DFT results

Formula & Space group & Theory & Result \\
\hline
HfBa₂P₂N₆ & R3̄m & r2SCAN & cell volume per atom 15 A^3/atom \\
Sn₃Al₂Sr₃ & Cmcm & r2SCAN & mean Bader charge on strontium atoms 1.32 e; mean Bader charge on aluminum atoms 0.59 e; mean Bader charge on tin atoms -1.72 e \\
Pb6CdTeO10 & C2221 & r2SCAN & Vzz(Cd) -9.99 ×10²¹ V/m²; ηQ(Cd) 0.55; Vzz(Te) -5.06 ×10²¹ V/m²; ηQ(Te) 0.01 \\
CuCm4O7 & C2/m & HSE06 & calculated bandgap 3.2 eV \\
NiPd4AlAs & P4/mmm & r2SCAN & reflectivity (450 nm) 55 %; reflectivity (550 nm) 64 %; reflectivity (633 nm) 65 %; reflectivity (650 nm) 67 % \\
CuLaSrSi₃ & Fmmm & r2SCAN & position of the reflectivity dip 650 nm; reflectance R(λ_dip) 39 % \\
Fe4Rh & R-3m & r2SCAN & 3d-projected electron count per Fe site in the occupied bands 6.7; Fe 3d-band center vs. EF (occupied states) -2.65 eV; 4d-projected electron count per Rh site in the occupied bands 8.4; Rh 4d-band center vs. EF (occupied states) -3.17 eV \\
MgK₂I₂Br₂ & C2/m & r2SCAN+rVV10 & Mg quadrupolar coupling magnitude 9.42 MHz; highest pure quadrupole resonance frequency of magnesium 2.82 MHz; Vzz(I) -17.1 ×10²¹ V/m²; ηQ(I) 0.50; I quadrupolar coupling magnitude 285 MHz; highest pure quadrupole resonance frequency of iodine 81.8 MHz \\
SnAu₆Y & C2/m & r2SCAN & interband part of Im ε(ω) at a photon energy of 0.5 eV 55; interband part of Im ε(ω) at a photon energy of 0.75 eV 78; interband part of Im ε(ω) at a photon energy of 1 eV 66; interband part of Im ε(ω) at a photon energy of 1.25 eV 57; interband part of Im ε(ω) at a photon energy of 1.5 eV 41; interband part of Im ε(ω) at a photon energy of 2 eV 23 \\
ordered Ba₀.₅Ca₀.₅Au & P6₃/mmc & r2SCAN & orbital-resolved DOS at EF for Ba 5d (eV⁻¹ per Ba atom) 0.56; orbital-resolved DOS at EF for Ca 3d (eV⁻¹ per Ca atom) 0.34; orbital-resolved DOS at EF for Au 5d (eV⁻¹ per Au atom) 0.024 \\
Au₆Pd₂Ti & C2/m & r2SCAN & real part of the dielectric function at 633 nm -6.3; imaginary part of the relative permittivity at 633 nm 42 \\
Cs5AgO2Te & P4/mmm & r2SCAN+rVV10 & formation energy -1.2 eV/atom \\
Au₄Cs₇F & C2/m & r2SCAN & volume magnetization μ0M 0.017 T; spin polarization at the Fermi level -4 % \\
SnMnGeCl₆ & P3̄1c & r2SCAN+U+rVV10 & average electron effective mass 1.20 m_e \\
RhGaCuSe₄ & P4₁22 & r2SCAN & cell volume per atom 20 A^3/atom \\
Sr2ZrTiO6 & P4mm & HSE06 & calculated Eg (direct) 3.89 eV; calculated band gap with SOC 3.46 eV \\